Calculated properties

Task: estimate the PBEsol+SOC result for Al₂PtCo [P2₁] (remark: doubtful: it includes the strain energy of another functional's geometry).
Answer: energy of mixing from PtAl and CoAl in the P213 structure 22.70 meV/atom